## trigonal TlAlW2O8 in P-3m1, trigonal
PBEsol results
shear modulus (Hill average): 26.50 GPa
Young's modulus (Hill average): 65.93 GPa
elastic constant C11: 129.2 GPa
elastic constant C12: 56.66 GPa
elastic constant C13: 17.74 GPa

## SrMnZn3 in Pm-3m
PBEsol results
remark: not the ground state
volume: 21.2 Å³ per atom

## HgZnSe2 in Cm, +0.75% uniaxial strain along [11-20]
r2SCAN results
energy relative to the unstrained cell: 0.210 meV/atom
uniaxial stress, positive in tension: 0.400 GPa

## C15 LaOs2
MACE-MPA-0 (machine-learned potential) results
longitudinal speed of sound in a polycrystal: 3.851 km/s
transverse speed of sound in a polycrystal: 1.430 km/s
elastic Debye temperature: 179.9 K

## rhombohedral Nb2VN3 in R32, rhombohedral, +0.8% uniaxial strain along [1-100]
PET-MAD-S 1.6 (machine-learned potential) results
energy relative to the unstrained cell: 1.006 meV/atom
uniaxial stress, positive in tension: 3.829 GPa

## tetragonal Pb2CdBi2 in I4/mmm, tetragonal
r2SCAN results
remark: doubtful: it relaxed to a cell whose proportions differ from the given one's by over 8%
energy of formation: 0.18 eV per atom

## BaLa2Nb2O9 in I4/mmm
r2SCAN results
remark: doubtful: it includes the strain energy of another functional's geometry
energy of formation: -3.40 eV per atom

## Be4Zn2Se5Te in P3m1, +1% biaxial strain in the (0001) plane, other dimensions held
TASK results
computed smallest direct gap: 3.194 eV